Simulation summary

hexagonal ZnNi₃O₄ (No. 194) by r2SCAN+U → net moment 0.00 μB per atom
orthorhombic Sr₂LaCu₃O₆ (No. 51) by HSE → net moment 0.00 μB per atom
rhombohedral Hg₅Ni₃O₈ (No. 166) by r²SCAN → net moment 0.00 μB per atom
orthorhombic NiGaO₃ (No. 73) by r2SCAN+U → net moment 0.20 μB per atom
monoclinic Cr₂ZnGe (No. 11) by r²SCAN → net moment 0.00 μB per atom
hexagonal Cu₆ZnSn (No. 187) by r²SCAN → net moment 0.00 μB per atom
tetragonal Ba₂AlSi₂O₇Cl (No. 100) by HSE → net moment 0.00 μB per atom
Y2MgPdO5 (Pca21) by r²SCAN → net moment 0.00 μB per atom
trigonal MnAl₂Ge₂ (No. 164) by r²SCAN → net moment 0.00 μB per atom
orthorhombic TiMoPt₂ (No. 63) by r²SCAN → net moment 0.00 μB per atom
triclinic Cu₃NiO₅ (No. 1) by r2SCAN+U → net moment 0.07 μB per atom
monoclinic Ag₅S₃ (No. 5) by r2SCAN+rVV10 (remark: the magnetic order is undecided) → net moment 0.01 μB per atom
triclinic Cu₃WSe₅ (No. 2) by r2SCAN+rVV10 → net moment 0.00 μB per atom
Ni2GeTe5 (P-3m1) by r2SCAN+rVV10 → net moment 0.00 μB per atom
Ru3Si (I4/mmm) by r²SCAN → net moment 0.00 μB per atom
A15 Nb₃Os by r²SCAN → net moment 0.00 μB per atom
tetragonal SrZnSn₅ (No. 139) by r²SCAN → net moment 0.00 μB per atom
triclinic AcS₂ (No. 2) by r²SCAN → net moment 0.00 μB per atom
In2MoO6 (P2/c) by r2SCAN+rVV10 → net moment 0.00 μB per atom
Ge3MoO6 (Pmn21) by r2SCAN+U → net moment 0.00 μB per atom
Ni2FeGe (Fm-3m) by r²SCAN → net moment 0.00 μB per atom
TiAg2 (P-3m1) by r2SCAN+D4 → net moment 0.00 μB per atom
FeReF7 (P-1) by HSE06+D3 → net moment 0.00 μB per atom
YScSe3 (Pnma) by r²SCAN → net moment 0.00 μB per atom
monoclinic ZnIn₂SnSb₄ (No. 7) by r2SCAN+rVV10 → net moment 0.00 μB per atom
BaNi2Cu2Au2ZnSn2 (Cmmm) by r²SCAN → net moment 0.00 μB per atom
rhombohedral YCr₂Mo₅O₁₂ (No. 146) by r2SCAN+U (remark: the magnetic order is undecided) → net moment 0.00 μB per atom
hexagonal Ti₂Cr₂GaC₃ (No. 194) by r²SCAN (remark: the magnetic order is undecided) → net moment 0.50 μB per atom
monoclinic SnV₂O₅ (No. 15) by r2SCAN+U+rVV10 → net moment 0.10 μB per atom
LiMnO2 (P21/c) by r2SCANh → net moment 0.00 μB per atom
YTi2O5 (Pmn21) by r2SCAN+U → net moment 0.00 μB per atom
CrO (P42/mmc) by r2SCAN+U → net moment 0.00 μB per atom